Calculated properties

trigonal Ba1 Cu1 I1 O6 (P312) / r2SCAN+D3(BJ) / theoretical largest Eg near the Fermi energy: 2.096 eV / theoretical HOMO-LUMO gap: 1.112 eV